Calculated properties

A Ga atom (bonded to 4 O at 1.80 to 1.90 Å) in low-density a-InGaZnO₄ (ρ = 4.75 g/cm³) (defect-free, melt-quenched sample 6) was studied in r²SCAN with semicore states (remark: such values missed their lab check; a learned potential made the glass), where its ⁷¹Ga NMR quadrupolar coupling parameter C_Q equals -19.6 MHz.